Simulation summary

formula, space group, system, functional, CQ(⁶⁹Ga) [MHz], site spin magnetisation (Voronoi-cell integration) [electrons]
wurtzite GaN, "P63mc, No. 186", "Sc(Ga)–V(N) center, charge +2, spin 1/2, about Cs symmetry, nucleus: Ga with 4 N at 1.93 to 2.04 Å, 5.13 Å from the atom with the most spin", PBEsol on HSE06 geometries, 23.7, 0.004